rhombohedral Tl2FBr (R-3m) was studied in SG4, where its hole effective mass mh* harmonically averaged over directions equals 0.321 mₑ, its Voigt–Reuss–Hill shear modulus equals 7.12 GPa, its VRH-averaged elastic modulus E equals 19.62 GPa, its elastic constant C11 equals 35.27 GPa and its elastic constant C12 equals 22.44 GPa. Within DFT-PBEsol, orthorhombic Zr4C3N (Cmmm) is found to have a formation energy from the elements of -1.22 eV per atom. rhombohedral La6MoO12 (R-3) (-0.75% biaxial strain parallel to (10-10)) was studied in DFT-PBEsol, where its energy relative to the unstrained structure equals 1.141 meV atom⁻¹ and its average in-plane stress (tensile positive) equals -1.577 GPa. γ-MgH2 (Pbcn starting configuration) was studied in DFT-r2SCAN (remark: doubtful), where its orientation-averaged linear thermal expansion coefficient αL(300 K) equals 6.671 ×10⁻⁶ K⁻¹ and its Grüneisen constant γ at 300 K equals 0.544.